DFT results

tungsten disilicide (P6422, No. 181) (lattice fixed to that of MnSi2) was studied in SevenNet-0 (machine-learned potential), where its lowest zone-centre optic mode frequency (negative when imaginary) equals 94.50 1/cm. Within MACE-MPA-0 (machine-learned potential), LaBi2O4Br (P4/mmm, No. 123) is found to have an average volume per atom of 19.0 Å3/atom. zinc metasilicate (R32, No. 155) was studied in rigid-ion Morse (force field), where its isotropic shear modulus μ (Hill approximation) equals 73.44 GPa, its modulus of elasticity (Hill average) equals 198.2 GPa, its elastic stiffness coefficient c11 equals 344.4 GPa, its elastic stiffness coefficient c12 equals 187.5 GPa, its elastic stiffness coefficient c13 equals 110.2 GPa and its elastic stiffness coefficient c33 equals 472.9 GPa. ordered Mg0.5Cd0.5S (I-42d, No. 122) was studied in WC (remark: doubtful: it includes the strain energy of another functional's geometry), where its heat of formation equals -1.03 eV/atom. ordered AuAlSe1.5Te0.5 (C2, No. 5) was studied in r²SCAN+D3(BJ), where its average volume per atom equals 25.1 Å3/atom. Within DFT-PBEsol, KHI2 (R-3m, No. 166) is found to have a heat of formation of -0.88 eV/atom. Within DFT-PBEsol, Cd3HgZn3S7 (R3m, No. 160) (remark: without LO-TO splitting) is found to have a top zone-centre optical mode of 334 1/cm. Within WC+SOC, RbSrSb (P4/nmm, No. 129) is found to have a theoretical E_g of 1.01 eV.